Calculated properties

spinel Fe2ZnO4 (Fd-3m, cubic) was studied in B3LYP, where its spin moment of Fe equals 4.00 μB and its spin moment of O equals 0.31 μB. As measured, Fe2ZnO4 (Fd-3m) has an ordered moment of 4 μB (for Fe, 4.2 K).